Computed values

At the HSE06 level, a Si vacancy near the interface of SiO2 on the polar faces of 4H-SiC (0.7 Å into the 4H-SiC from interface 1, the Si face, (0001), of 4H-SiC against SiO2, at a site bonded to 3 C + 1 O) (remark: one site in one model; the defect moves or rebonds away from this site; includes a wider rearrangement of the stack; this method missed its lab check) shows a Franck–Condon level for +1 → 0 above the valence band top of 4H-SiC of 2.65 eV, an E_rel (q: +1 → 0, after the vertical transition) of 0.43 eV, a Franck–Condon level for 0 → +1 above the valence band top of 4H-SiC of 1.74 eV, an E_rel (q: 0 → +1, after the vertical transition) of 0.48 eV and a mass-weighted distortion ΔQ (+1/0) of 1.5 amu^½ Å.